Simulation summary

[DFT-r2SCAN] Pd5Cu5Ag2 (P-1, No. 2): formation energy = -0.1 eV/atom
[DFT-r2SCAN] Ag2H2F5 (C2/m): formation energy = -1.4 eV/atom